With DFT-r2SCAN, we obtain for C2 Hf1 N2 W3 (No. 12) a heat of formation of -0.4 eV atom⁻¹.